Calculated properties

[DFT (r2SCAN)] NbCr3Ag2S8 in P222_1: atomic volume = 19.3 Å³ per atom
[r²SCAN+rVV10] InSr3P3 in Cmce: incompressibility = 50 GPa
[DFT (r2SCAN)] CdCe6Si2S14 in P3: energy separation to the next valence band of the same spin = 0.00 eV, energy offset to the valence-band maximum of the other spin channel = 1.18 eV
[r²SCAN+rVV10 shifted to the HSE06 gap] Tl3AsS4 in Pnma: long-wavelength index of refraction = 2.66, high-frequency dielectric constant = 7.09, real refractive index (589 nm) = 2.93, long-wavelength Δn = 0.054, Δn(589 nm) = 0.068, optical absorption edge at 1 μm⁻¹ (direct transitions only) = 2.57 eV; vs measured: refractive index 2.63 (single crystal, at 1150 nm, light polarisation listed as parallel, [001] acoustic wave)
[DFT (r2SCAN)] Sc4Ru7As6 in Im-3m: G = 104 GPa, Young's modulus = 262 GPa, Poisson's ratio = 0.26, volumetric mass density = 8.35 g/cm3, bulk modulus under hydrostatic loading = 183 GPa, A^U = 0.01
[DFT (r2SCAN)] Cu10YBa in Pmmm: imaginary part of the dielectric constant due to interband transitions at 0.5 eV = 104, imaginary part of the dielectric constant due to interband transitions at 0.75 eV = 59, imaginary part of the dielectric constant due to interband transitions at 1 eV = 30, imaginary part of the dielectric constant due to interband transitions at 1.25 eV = 18, imaginary part of the dielectric constant due to interband transitions at 1.5 eV = 12, imaginary part of the dielectric constant due to interband transitions at 2 eV = 9.5
[DFT (r2SCAN)] Zn5Au3Zr2 in Cmc2_1: g(EF) = 0.41 per eV per atom
[DFT (r2SCAN)] GaPtZr6 in Pm-3: local magnetic moment on Zr = 0.04 μ_B
[DFT (r2SCAN)] Zn6AgNiBa2 in Fm-3m: Drude plasma frequency = 3.93 eV, r.m.s. Fermi speed = 4.95 ×10⁵ m/s, resistivity–mean free path product (ρλ) = 17.2 ×10⁻¹⁶ Ω m²
[DFT (r2SCAN)] Ga3Zn5Ba2 in P-4m2: bare intraband plasma frequency ħω_p = 4.50 eV, smallest principal Drude plasma energy ħω_p = 3.68 eV, lowest bulk plasmon energy = 11.05 eV, plasmonic FOM (−Re ε/Im ε) at 633 nm = 0.21, solar absorptivity of the opaque material = 37 %, luminous transmittance T_lum for a 10 nm thin film = 23 %
[r²SCAN+rVV10] C12H8Br2N2O2Ru in Pc: formation energy from the elements = -0.22 eV/atom
[hybrid DFT (HSE06)] Cu2SiTe3 in Imm2: calculated Eg (with SOC) = 0.00 eV
[DFT (r2SCAN)] HfZrCo4B4 in P4/mmm: Hf 5d electron count per atom (filled states) = 2.9, EF-referenced center of mass of the occupied Hf 5d partial DOS = -3.54 eV, Zr 4d electron count per atom (filled states) = 2.9, EF-referenced center of mass of the occupied Zr 4d partial DOS = -3.22 eV, Co 3d electron count per atom (filled states) = 7.8, EF-referenced center of mass of the occupied Co 3d partial DOS = -2.27 eV
[DFT (r2SCAN)] Ir9FeHf2 in P4/mmm: μ_0M_s = 0.20 T, P(EF) = 21 %
[DFT (r2SCAN)] Y2(SeO4)3 in R-3c: Y 4d electron count per atom (filled states) = 1.1, occupied Y 4d band center relative to the valence band maximum = -3.02 eV, Se 4p electron count per atom (filled states) = 1.3, occupied Se 4p band center relative to the valence band maximum = -5.22 eV, O 2p electron count per atom (filled states) = 4.9, occupied O 2p band center relative to the valence band maximum = -1.93 eV
[DFT (r2SCAN)] RuV15 in Pm-3m: Drude plasma frequency = 6.30 eV, r.m.s. Fermi speed = 3.77 ×10⁵ m/s, resistivity–mean free path product (ρλ) = 5.07 ×10⁻¹⁶ Ω m², spin polarisation of the current = -4 %